DFT results

Crystal, Symmetry, Theory, Remark, Enthalpy of mixing ΔH_mix from the C2/m end members Au₂Cu₃Al₅ and Ag₂Cu₃Al₅ [meV/atom]
AgAuCu₃Al₅, #8, PW91, doubtful: it includes the strain energy of another functional's geometry, -0.805